Simulation summary

GaIn<sub>2</sub>AlPAs<sub>3</sub> (Cm, No. 8)
functional: PBEsol+D3
remark: doubtful: it includes the strain energy of another functional's geometry
formation energy: -0.3 eV per atom

ordered ZrS<sub>0.5</sub>Se<sub>1.5</sub> (Pmn2<sub>1</sub>, No. 31)
functional: rVV10
bulk modulus: 35 GPa

Cu<sub>2</sub>Ag (I4/mmm, No. 139), (110) face, 7.7 Å film
functional: DFT-r2SCAN
mean distance to the nearest neighbour: 2.491 Å
distance between the film's outermost nuclei: 6.059 Å
shortest distance between two atoms: 2.400 Å

Au5Ag4Zn4 (P-1), neutral Au-on-Ag antisite, 26-atom cell
functional: SOGGA11
remark: doubtful
density of states within about 0.4 eV of the Fermi level: 0.307 states/eV per atom

Ga<sub>3</sub>InAlP<sub>5</sub> (Cm, No. 8)
functional: MACE-MPA-0+D3(BJ) (machine-learned potential)
shear modulus (Hill average): 39.59 GPa
Young's modulus (Hill average): 102.8 GPa
highest zone-centre vibration of the computed cell: 430.6 cm⁻¹
energy of mixing from In2Ga3P5 and Al2Ga3P5 in the Imm2 structure: 4.968 meV/atom
Poisson's ratio (Hill average): 0.298
Vickers hardness (empirical estimate): 5.979 GPa

rhombohedral SnCdO<sub>3</sub>
functional: HISS
calculated widest gap near the Fermi level: 4.021 eV
calculated gap between filled and empty levels: 4.021 eV
expt.: band gap = 3.07 eV (ilmenite)

PdPtS<sub>4</sub> (P2<sub>1</sub>/c, No. 14), I at the S position (next to 2 Pd and 1 S), 3.12% I
functional: rVV10
net spin moment of the cell: 1 μB
largest spin moment on one atom: 0.376 μB

SnY<sub>2</sub>C (R-3m, No. 166), (11-20) face, 3.6 Å film
functional: r²SCAN+D3(BJ)
work function: 2.7 eV

Zn<sub>2</sub>MgSe<sub>3</sub> (I-4m2, No. 119), Cu at the Mg position, 11.1% Cu
functional: PBEsol+DMFT
largest lasting moment of a d shell in the paramagnet: 0.008 μB
largest instantaneous moment of a d shell: 0.177 μB

AuMn<sub>2</sub>Zr<sub>3</sub> (P4/mmm, No. 123), (110) face, 6.7 Å film
functional: DFT-r2SCAN
net magnetic moment: 0.6 μB per atom

NiPtF<sub>2</sub> (R-3m, No. 166), neutral antisite Pt on the Ni sublattice, 36-atom cell, from the pure elements
functional: DFT (LDA)
remark: doubtful: it includes the strain energy of another functional's geometry
formation energy: 4.2 eV

AgCuMg<sub>2</sub>K<sub>2</sub>Se<sub>4</sub> (P-1, No. 2)
functional: DFT-PBEsol
volume: 26 Å³ per atom

HgScRbF<sub>6</sub> (P312, No. 149), O at the F position, 16.7% O
functional: SOGGA
net spin moment of the cell: 1 μB
largest spin moment on one atom: 0.714 μB

Ba2AgO4 (Fmmm)
functional: OFR2
calculated band gap: 0.0 eV

MnKCl<sub>3</sub> (P2<sub>1</sub>/m, No. 11), neutral interstitial Mn, 30-atom cell
functional: DFT-r2SCAN
remark: not the ground state
largest shift of a host atom: 1.687 Å

TeSe<sub>2</sub> (C2, No. 5), free-standing 2D crystal, 2 layers
functional: HISS
calculated band gap: 2.5 eV

RaF<sub>2</sub> (Fm-3m, No. 225), (110) face, 6.7 Å film
functional: TASK
remark: doubtful: the result may have an error that comes from the set-up or the analysis
calculated band gap: 6.3 eV

TaMoC2 (P-3m1), neutral Ta vacancy, 36-atom cell, from the pure elements
functional: r²SCAN+SOC
remark: doubtful: it includes the strain energy of another functional's geometry
formation energy: 4.3 eV

Sn<sub>6</sub>Cu<sub>3</sub>Co (P2<sub>1</sub>/c, No. 14), (001) face, 18.2 Å film
functional: optPBE-vdW
calculated band gap: 0.0 eV

Ni<sub>4</sub>PtFe<sub>3</sub> (R-3m, No. 166), neutral missing Ni atom (next to 6 Fe and 6 Ni), 32-atom cell
functional: DFT-PBEsol
density of states within about 0.4 eV of the Fermi level: 1.083 states/eV per atom
spin polarisation near the Fermi level: -50.38 %
largest spin moment on one atom: 2.654 μB

ordered ZrSe<sub>0.25</sub>S<sub>1.75</sub> (R3m, No. 160)
functional: DFT-HSE06
mean electron effective mass: 0.33 electron masses

Rh2Pd3 (R-3m), (0001) surface, 11.1 Å film
functional: mBEEF
remark: doubtful: it includes the strain energy of another functional's geometry
surface energy: 2.4 J/m²

MoCaO<sub>4</sub> (I4<sub>1</sub>/amd, No. 141), (110) face, 7.8 Å film
functional: r²SCAN+rVV10
surface energy: 0.7 J/m²

SrI2 (R-3m), sheet, 1 layer
functional: GW (G₀W₀@r²SCAN)
calculated smallest direct gap: 7.494 eV